DFT results

Calculations on CoGeF8 (space group #2) (element: Li) with r2SCAN+U yield an avg. E_bind of interstitial Li of 6.90 eV per atom, an average Li insertion potential vs. Li metal of 6.90 V, a volume expansion upon Li insertion of 8.5 %, an incorporated Li content x (atoms/f.u.) of 1 and an E_hull of the Li-filled phase (that phase excluded from the hull) of 17 meV atom⁻¹.
With r2SCAN+U, we obtain for yttrium chromate(VI) (space group #5) (element: Li) an avg. E_bind of interstitial Li of 2.87 eV per atom, an average Li insertion potential vs. Li metal of 2.87 V, a volume expansion upon Li insertion of 0.0 %, an incorporated Li content x (atoms/f.u.) of 2 and an E_hull of the Li-filled phase (that phase excluded from the hull) of 98 meV atom⁻¹.
With r2SCAN meta-GGA, we obtain for yttrium orthovanadate (space group #141) (element: Li) an avg. E_bind of interstitial Li of 1.31 eV per atom, an average Li insertion potential vs. Li metal of 1.31 V, a volume expansion upon Li insertion of 5.0 %, an incorporated Li content x (atoms/f.u.) of 1 and an E_hull of the Li-filled phase (that phase excluded from the hull) of 76 meV atom⁻¹.
Calculations on CuFeF6 (space group P42nm) (element: Li) with r2SCAN meta-GGA yield an avg. E_bind of interstitial Li of 5.29 eV per atom, an average Li insertion potential vs. Li metal of 5.29 V, a volume expansion upon Li insertion of 3.1 %, an incorporated Li content x (atoms/f.u.) of 1 and an E_hull of the Li-filled phase (that phase excluded from the hull) of 7 meV atom⁻¹.
Calculations on manganese tetrafluoride (space group #113) (element: Li) with r2SCAN+U yield an avg. E_bind of interstitial Li of 5.72 eV per atom, an average Li insertion potential vs. Li metal of 5.72 V, a volume expansion upon Li insertion of 12.2 %, an incorporated Li content x (atoms/f.u.) of 0.5 and an E_hull of the Li-filled phase (that phase excluded from the hull) of 25 meV atom⁻¹.
Calculations on Mn2F5 (space group #2) (element: Li) with r2SCAN+U yield an avg. E_bind of interstitial Li of 3.67 eV per atom, an average Li insertion potential vs. Li metal of 3.67 V, a volume expansion upon Li insertion of 11.9 %, an incorporated Li content x (atoms/f.u.) of 1 and an E_hull of the Li-filled phase (that phase excluded from the hull) of 52 meV atom⁻¹.
With r2SCAN+U, we obtain for ZnNiF6 (space group #148) (element: Li) an avg. E_bind of interstitial Li of 5.78 eV per atom, an average Li insertion potential vs. Li metal of 5.78 V, a volume expansion upon Li insertion of 18.1 %, an incorporated Li content x (atoms/f.u.) of 2 and an E_hull of the Li-filled phase (that phase excluded from the hull) of 21 meV atom⁻¹.
Calculations on LuCu6O8Cl (space group #225) with r2SCAN meta-GGA yield an avg. E_bind of interstitial Li of 2.24 eV per atom, a volume expansion upon Li insertion of 5.8 %, an average Li insertion potential vs. Li metal of 2.24 V, an incorporated Li content x (atoms/f.u.) of 1 and an E_hull of the Li-filled phase (that phase excluded from the hull) of 37 meV atom⁻¹.